crystal  space group  theory  remark  E_form [eV/atom]  experiment
Pb2HfTiO6  P4/mmm  GGA-PBEsol  -  -2.44  -
Eu2Zn3Ge  Pmc2_1  PBE+U  -  -0.39  -
Na2InPb  F-43m  SevenNet-l3i5 (machine-learned potential)  -  -0.16  -
CsRbSnI6  F-43m  GGA-PBEsol  -  -1.12  -
CuInSn  P3m1  SevenNet-l3i5 (machine-learned potential)  -  0.11  -
Zr2VRu3Si3  Amm2  optB88-vdW  doubtful: it includes the strain energy of another functional's geometry  -0.71  -
ordered Hf0.5Ti0.5Se2  Cmmm  LDA  doubtful: it includes the strain energy of another functional's geometry  -1.07  -
Pb3ZnSnS5  I4mm  GGA-PBEsol  -  -0.49  -
CuFeMnO4  Imma  GGA-PBE  -  -1.25  -
Pb2TaSnO6  P4/mmm  MACE-MPA-0 (machine-learned potential)  -  -1.88  -
TiSi2C3  P3m1  rVV10  -  0.37  -
ordered Ba0.5Ca0.5TiO3  Pmm2  GGA-PBEsol  -  -3.21  -
NbSnS2Se2  P3m1  r²SCAN  doubtful: it includes the strain energy of another functional's geometry  -0.56  -
Re6InGeC2  P4/mmm  GGA-PBE  -  0.52  -
Ag2Co3  R-3m  MACE-MPA-0 (machine-learned potential)  -  0.26  -
MnNbBr6  P-31m  LDA  doubtful: it includes the strain energy of another functional's geometry  -1.06  -
LuFe6Ge3Si3  P-6m2  SevenNet-l3i5 (machine-learned potential)  -  -0.43  -
PdNi5Sn2  Pmm2  PET-OMat-S (machine-learned potential)  -  -0.20  -
AuZn3  Pm-3m  AM05  -  -0.13  AuZn3 (Pm-3n): formation enthalpy = -93.8 kJ/mol (298 K)
MoSSe  P3m1  PBE+D3(BJ)  -  -0.84  -
MoReSe4  P-6m2  LDA  doubtful: it includes the strain energy of another functional's geometry  -0.39  -
Cr4AlN3  P6_3/mmc  PET-OMat-S (machine-learned potential)  -  -0.41  -
Pb3Si5  Amm2  GGA-PBE  doubtful: it includes the strain energy of another functional's geometry  0.39  -
Al2AsBi  P-4m2  GGA-PBEsol  -  -0.11  -